gaseous SbMe2(NHMe)⁺, doublet, cation of: dimethyl(methylamido)antimony / ωB97X-D3(BJ) / distance from the antimony centre to a ligand carbon atom: 2.113 Å / distance between Sb and N: 1.985 Å / ∠C–Sb–C: 106 ° / smallest carbon–antimony–nitrogen angle: 100 ° / largest C–Sb–N bond angle: 101 °
gaseous Sb(CF3)Cl2⁺, doublet, cation of: dichloro(trifluoromethyl)antimony / ωB97X-D3(BJ) / distance between Sb and C: 2.540 Å / distance from the antimony centre to a ligand chlorine atom: 2.255 Å / smallest carbon–antimony–chlorine angle: 96 ° / largest C–Sb–Cl bond angle: 97 ° / ∠Cl–Sb–Cl: 100 °
gaseous SbEt, name: ethylantimony / ωB97X-D3(BJ) / distance from the antimony centre to a ligand carbon atom: 2.158 Å
gaseous SbMe⁺, doublet, cation of: methylantimony / ωB97X-D3(BJ) / distance between Sb and C: 2.087 Å